DFT results

VW2O8 (space group C2/m)
functional: r2SCAN+rVV10
remark: the magnetic order is undecided
maximum on-site magnetic moment: 0.76 Bohr magnetons
saturation magnetization: 0.08 T
unsigned degree of spin polarisation at EF: 100 %
ferromagnetic stabilization energy relative to the lowest competing magnetic order: 1 meV per magnetic atom